DFT results

amorphous SiO2 with a methylated surface, used as a model of SiOCH, having 2.8 Si-CH3 and 1.4 OH per square nanometer, reaction O-H* + RuCpEt(CO)2 → O-Ru(C5H5)(CO)2* + C2H6 (RuCpEt(CO)2 = dicarbonyl(cyclopentadienyl)(ethyl)ruthenium) at a full inhibitor layer of acetic acid (bound by AcOH + OH* → C2H3O2* + H2O; 0.7 per nm²), in-plane cell area 1.45 nm²; optB88-vdW//r2SCAN+rVV10 (remark: not checked against measurements; one patch of a glass that a learned potential made; the slab may have a lower form); transition-state level, with the zero of energy at the separated reactants 1.43 eV; activation barrier from the adsorbed state 2.18 eV; change in transition-state energy on inhibition, inhibited minus uninhibited, most favourable site on each surface 0.86 eV; reaction energy from the separated reactants to the adsorbed products -0.41 eV; overall reaction energy, separated reactants to separated products -0.06 eV
LuNi4B [P6/mmm], r2SCAN structure; HSE06 + Boltzmann transport with a constant mean free path (remark: the same calculation in r2SCAN missed its lab check; so anisotropic that a polycrystal's value can lie far from the mean); apparent Hall density at T = 295 K based on the magnitude of the average RH 4.69 ×10²² cm⁻³; Hall mobility at 295 K normalized to a 1 nm mean free path 0.820 cm²/Vs